Calculated properties

Au3BaSi [No. 129] / PET-MAD-S 1.6 (machine-learned potential) / bulk modulus B 72 GPa
Al2Cu3InY3 [No. 38] / PET-OMat-S (machine-learned potential) / bulk modulus B 78 GPa
I3K2Na [No. 71] / GGA-PBEsol / bulk modulus B 14 GPa
AsGa2In5P6 [No. 8] / GGA-PBEsol / bulk modulus B 69 GPa
SrB2C2 [P4/mbm] / PET-OMat-S (machine-learned potential) / bulk modulus B 123 GPa
Hf6N7Ti [No. 139] / MACE-MPA-0 (machine-learned potential) / bulk modulus B 280 GPa
Mg5Ag4Cu [P4/mmm] / GGA-PBEsol / bulk modulus B 74 GPa
Co6NiPd [No. 156] / EAM (force field) / bulk modulus B 179 GPa